DFT results

SnCl2·2H2O (P21/c, monoclinic) | r²SCAN+rVV10 | ⟨q_Bader⟩(Sn) 1.34 e | ⟨q_Bader⟩(O) -1.26 e | ⟨q_Bader⟩(H) 0.64 e | ⟨q_Bader⟩(Cl) -0.69 e
CsPbF5 (Imma) | r2SCAN meta-GGA | b-axis hole effective mass 5.2 m₀ | hole effective mass along c 5.5 m₀